Simulation summary

| crystal | space group | method | ΔE(VB1–VB2) [eV] |
|---|---|---|---|
| Rb2AgNbSe4 | Fddd | r2SCAN+rVV10 | 0.00 |
| Ag2GeTeO6 | P-31c | r2SCAN | 0.00 |